Computed values

LDA run on InGaAs2 (R-3m), (11-20) slab, thickness t = 9.6 Å (remark: doubtful: it includes the strain energy of another functional's geometry) finished: surface energy γ = 0.61 J/m^2
r²SCAN run on LaNb2Al4 (I4/mmm), (100) slab, thickness t = 3.5 Å finished: surface energy γ = 1.76 J/m^2
r²SCAN run on strontium zinc oxide (Pnma), (010) slab, thickness t = 5.0 Å finished: surface energy γ = 1.56 J/m^2
PBEsol run on La5P4Sb (C2/m), (100) slab, thickness t = 12.4 Å finished: surface energy γ = 1.44 J/m^2
MACE-MPA-0 (machine-learned potential) run on SrZn2 (P6_3/mmc), (10-10) slab, thickness t = 10.0 Å finished: surface energy γ = 0.47 J/m^2
HSE06 run on Fe3Co2Pt4Ni (Pmm2), (110) surface, 6.4 Å film (remark: doubtful: it includes the strain energy of another functional's geometry) finished: surface energy γ = 1.73 J/m^2
r2SCAN+SOC run on SrCuGe (P6_3/mmc), (11-20) slab, thickness t = 6.2 Å (remark: doubtful: it includes the strain energy of another functional's geometry) finished: surface energy γ = 1.00 J/m^2
r²SCAN run on InAl4As3Sb2 (Imm2), (100) slab, thickness t = 8.4 Å finished: surface energy γ = 0.68 J/m^2